{"compound": "m-zirconium(IV) oxide", "system": "Al(Zr), charge 0, spin 1/2, about C1 symmetry, nucleus: Zr with 7 O at 2.05 to 2.32 Å, 2.32 Å from the atom with the most spin", "method": "HSE06", "remark": "a lower, rearranged state exists; the isotropic part lacks core polarization", "axial hyperfine parameter b of ⁹¹Zr (defined by A∥ = a + 2b) [MHz]": 0.56}
{"compound": "HfZrO4", "space_group": "Pc", "system": "vacancy of O next to a vacancy of O, polar orthorhombic phase, Hf and Zr in alternate (001) planes, charge -1, spin 1/2, on the O site with 2 Hf and 2 Zr at a mean 2.19 Å and the O site with 2 Hf and 2 Zr at a mean 2.19 Å, about C1 symmetry, nucleus: Zr with 5 O at 2.12 to 2.28 Å, with the most spin", "method": "HSE06", "remark": "hardly checked against measurements for such a metal; this charge is never the stable one; the orbital term is left out, and may be large; the isotropic part lacks core polarization", "axial hyperfine parameter b of ⁹¹Zr (defined by A∥ = a + 2b) [MHz]": 10.5}